DFT results

We ran r2SCAN meta-GGA on zirconium-site platinum in ZrC [Fm-3m, #225] and found that its Bader charge on Pt is 0.29 e, its magnetic moment on the Pt atom is 0 μ_B, its defect relaxation volume is -4.7 Å^3 and its shortest Pt-C interatomic distance is 2.35 angstrom. When interstitially incorporated Pt in amorphous Ta50C25N25 (relaxed from the largest voids, mean over sites) is calculated with r2SCAN meta-GGA (remark: a learned potential made the glass), the q_Bader(Pt) at the energy minimum is -0.89 e, the Bader atomic volume of Pt in the relaxed resting position is 19.7 Å^3, the magnetic moment of Pt at rest (not at a saddle point) is 0 μ_B and the distance from Pt to its nearest neighbor at rest is 2.18 angstrom. When an Pt atom occupying an Pd site in amorphous Pd80Si20 (mean over sites) is calculated with r2SCAN meta-GGA (remark: a learned potential made the glass), the Bader charge of Pt is -0.74 e, the atomic volume of Pt from Bader analysis is 18.4 Å^3, the magnetic moment on Pt is 0 μ_B and the distance from Pt to its nearest neighbor is 2.36 angstrom. We ran r2SCAN on r2SCAN+rVV10 geometries on a surface Pt atom (bonded to 9 Pt, and to Cl of the adsorbate; level with the adsorbate-free surface's top heavy atom; one of 3 alike) beside reacted HCl (split into Cl (on Pt) and H (on Pt)) on Pt(111) (clean surface) (coverage 0.94 per nm²) (remark: other products may be lower) and found that its ground-state partial charge on Pt from Bader analysis is 0.05 e and its atoms-in-molecules (AIM) charge on Pt with the core vacancy present and its charge counted is 0.09 e. We ran r2SCAN meta-GGA on interstitially incorporated Pt in amorphous Ti38B25N37 (relaxed from the largest voids, mean over sites) (remark: a learned potential made the glass) and found that its q_Bader(Pt) at the energy minimum is -0.78 e, its Bader atomic volume of Pt in the relaxed resting position is 20.0 Å^3, its magnetic moment of Pt at rest (not at a saddle point) is 0 μ_B and its distance from Pt to its nearest neighbor at rest is 2.14 angstrom.